Crystal; Symmetry; Case; Method; Volume [Å³/atom]
HfSi2O6; C222; at 4 gigapascals; MACE-MPA-0 (machine-learned potential); 16.5